Calculated properties

Within DFT (r2SCAN), interstitial Ir in amorphous SiBCN containing 8% H (charge: 0, configurational average over supercells) (remark: the glass is a bond-switching model; the guest binds to a flaw of the glass in some cells; charge or spin leaves the guest in some cells) is found to have a Bader charge of Ir in the initial-state minimum before the hop of -0.63 e, a total spin moment at the initial state (IS) of the hop of 1 μ_B, a d_NN(Ir) in the initial state of migration of 2.03 Å and an E_strain(IS) of the amorphous host, migration of 0.91 eV.